Computed values

the aqueous cleavage of the Si-Si bond of SiH2F-SiH3 (a cluster model of silicon) by OH⁻ with N(CH3)4⁺, 3 further explicit waters, etchant at 1 mol/L, its parts already together, associative path | ωB97M-V/SMD//B3LYP-D4 (remark: this method missed its lab check; no saddle was found, so a constrained structure stands in for it; in ωB97M-V/SMD it lies below a neighboring minimum, so is no barrier from that side) | Gibbs free energy of the first transition state (Si-O bond formation) relative to the separated reactants at 25 °C: 24.5 kJ/mol
cleavage of the In–O bond by HCl in water for the InF2(H2O)-OIn(OH)2(H2O) cluster model of In2O3, explicit solvation by 3 extra waters, 1 molar etchant in preassociated form, bond from metal to entering group formed first | LC-ωPBE-D3(BJ)/SMD//B3LYP-D4 (remark: this method missed its lab check; includes the metal's uptake of water; the metal may hold too few waters; forms with a further bridge, which can be much lower, were left out) | Gibbs free energy of the first transition state (In-Cl bond formation) relative to the separated reactants at 25 °C: -74.3 kJ/mol | Gibbs energy with respect to the infinitely separated reactants of the intermediate with the bond intact and a new group other than water coordinated to the metal at 25 °C: -121.4 kJ/mol | free energy of the second transition state (In–O bond breaking) relative to the isolated reactants at 25 °C: -85.7 kJ/mol | free energy of the product complex with respect to the isolated reactants at 25 °C: -99.5 kJ/mol